Calculated properties

According to r2SCAN+rVV10, AlInAs₂ (112) (P4̄m2) [zincblende (110)]/Al₂Ge₂O₇ (110) (C2/c) has a work of separation W_sep of 1.13 J/m2, a shortest nearest-neighbour distance across the interface of 1.74 Å and an interfacial dipole of -0.00833 eV.
At the r2SCAN with HSE06 band edges level, Co deposited on HfO₂ (remark: a learned potential made the glass; doubtful) shows an EF − Ev at the interface of 3.58 eV.
According to r2SCAN+rVV10, Ar (110) (Fm3̄m)/SrF₂ (110) (Fm3̄m), lattice match 3 has a work of separation W_sep of 0.0744 J/m2, a shortest nearest-neighbour distance across the interface of 3.47 Å and an interfacial dipole of -0.0919 eV.
At the r2SCAN+rVV10 with HSE06 band edges level, CuInS₂ (110) (I4̄2d) covered by RbNdS₂ (101̄1) (R3̄m) (remark: 4f levels left out) shows a valence band offset Ev(RbNdS₂) − Ev(CuInS₂) of -0.901 eV and a conduction band offset Ec(RbNdS₂) − Ec(CuInS₂) of 0.986 eV.
According to r2SCAN+rVV10, ZrSiS (001) (P4/nmm)/Mo₂N (101) (I4₁/amd) has a shortest nearest-neighbour distance across the interface of 2.32 Å and a V_CPD of 1.16 eV.
At the r2SCAN+rVV10 with HSE06 band edges level, HfO₂ (111) (Fm3̄m) covered by MgV₂O₆ (201) (C2/m) shows a valence band offset Ev(MgV₂O₆) − Ev(HfO₂) of -1.00 eV and a conduction band offset Ec(MgV₂O₆) − Ec(HfO₂) of -2.45 eV.
At the r²SCAN level, LiNpSb₂ (#129) shows a total magnetic moment per atom of 0.0 μB/atom.
At the r2SCAN+rVV10 with HSE06 band edges level, Cr₃C (010) (Pnma) on CaF₂ (111) (Fm3̄m) (remark: this method failed a lab check: a barrier's change between two metals on one substrate) shows an Ec − EF at the interface of 2.51 eV and an EF − Ev at the interface of 6.99 eV.
According to r2SCAN+rVV10 with HSE06 band edges, an InOCl/HfS₂ van der Waals heterostructure has a conduction band offset Ec(InOCl) − Ec(HfS₂) of 0.420 eV.
At the r2SCAN+rVV10 level, Ru₄Si₃ (001) (Pnma)/NbIr (110) (P4/mmm) shows a work of separation W_sep of 4.86 J/m2, a shortest nearest-neighbour distance across the interface of 2.27 Å and a V_CPD of -0.0823 eV.
At the r2SCAN+rVV10 with HSE06 band edges level, a ZrS₃/TeO₂ van der Waals heterostructure (remark: this method failed a lab check: barrier for holes) shows a valence band offset Ev(TeO₂) − Ev(ZrS₃) of 0.0252 eV.
According to r2SCAN+rVV10, RuO₂ (110) (P4₂/mnm)/K₂Se₃ (110) (Cmc2₁) (remark: this method failed a lab check: work of separation) has a work of separation W_sep of 0.756 J/m2.
According to r2SCAN+rVV10, Pd (110) (Fm3̄m)/BAs (110) (F4̄3m) (remark: this method failed a lab check: work of separation) has a work of separation W_sep of 2.75 J/m2.
According to r2SCAN+rVV10 with HSE06 band edges, 1L GeS in contact with Pt (111) (remark: the sheet didn't stay whole; this method failed a lab check: a barrier's change between two contacts, against spectra) has an Ec − EF at the interface of 1.19 eV and an EF − Ev at the interface of 1.21 eV.
At the HSE06 with spin-orbit coupling where it matters, averaged at 300 K, over all directions level, Ca2CdAs2 (Cm) shows an average hole effective mass (HSE06) of 0.40 m_e.
At the r2SCAN+rVV10 level, WN (101̄0) (P6̄m2)/K₃OI (100) (Pm3̄m) shows a shortest nearest-neighbour distance across the interface of 2.79 Å and an interfacial dipole of 2.55 eV.